| Crystal | Symmetry | Method | Remark | Elastic constant C44 [GPa] | Poisson's ratio (Hill average) | Longitudinal speed of sound in a polycrystal [km/s] | Transverse speed of sound in a polycrystal [km/s] | Elastic Debye temperature [K] |
|---|---|---|---|---|---|---|---|---|
| Co$_{2}$CuIn | P4/mmm | MACE-MPA-0 (machine-learned potential) | doubtful: it relaxed to a cell whose proportions differ from the given one's by over 8% | 90.94 | 0.321 | 4.750 | 2.441 | 341.5 |